First-principles data

Formula & Space group & Case & Theory & CO adsorption energy E_ads by machine-learned force field (MLFF-optimised geometry, not re-optimised with DFT) [eV] \\
\hline
ZrRuSb & F-43m & (110) surface & learned potential, on a structure that it relaxed and DFT didn't & -2.35 \\
Ti2Fe2CoGa & P-3m1 & (11-20) surface & learned potential, on a structure that it relaxed and DFT didn't & -2.09 \\
NbRh4Zn5 & Cmmm & (100) surface & learned potential, on a structure that it relaxed and DFT didn't & -1.65 \\
monoclinic GeRu3 (001) surface & C2/m & - & learned potential, on a structure that it relaxed and DFT didn't & -0.97 \\
orthorhombic Ru3Zn (001) surface & Pmma & - & learned potential, on a structure that it relaxed and DFT didn't & -1.57 \\
orthorhombic CuNiO4V (001) surface & Imma & slab: large & learned potential, on a structure that it relaxed and DFT didn't & -1.08 \\
tetragonal Al3W (112) surface & I4/mmm & slab: large & learned potential, on a structure that it relaxed and DFT didn't & -1.96 \\
RhIn2 & P4/mmm & (100) surface & learned potential, on a structure that it relaxed and DFT didn't & -0.94 \\
Ti2TcNiCuGa & P3m1 & (11-20) surface & learned potential, on a structure that it relaxed and DFT didn't & -1.77 \\
orthorhombic Au3IrZr2 (100) surface & Amm2 & - & learned potential, on a structure that it relaxed and DFT didn't & -1.78 \\